Calculated properties

Compound; Symmetry; Case; Functional; Remark; E_form [eV]
La2Pt4Zn3Al; P-4m2; neutral Zn vacancy (5-fold site), 30-atom cell, from the pure elements; DFT-HSE06; doubtful: it includes the strain energy of another functional's geometry; 1.1